Simulation summary

Q: What does HSE06 give for an interstitial Os atom (Osᵢ) in diamond cubic Si (charge -1, spin 1/2, about D2d symmetry, nucleus: Si with 4 Si at 2.35 to 2.36 Å, 4.48 Å from the atom with the most spin, mean of 4 alike) (remark: the isotropic part lacks core polarization)?
A: The weakest principal silicon-29 hyperfine coupling is 3.16 MHz, the middle principal silicon-29 HFC value by magnitude is 3.71 MHz and the largest-magnitude principal component of A(²⁹Si) is 3.86 MHz.